* an O vacancy near the interface of monoclinic HfO2(001) on amorphous SiO2, 0.8 Å into the monoclinic HfO2 from interface 2, at a site bonded to 2 Hf: r2SCAN (remark: one site in one model; shallow levels aren't counted) most stable charge state for E_F at the valence band maximum of monoclinic HfO2 2 e, lowest-energy charge state with E_F at the CBM of monoclinic HfO2 -1 e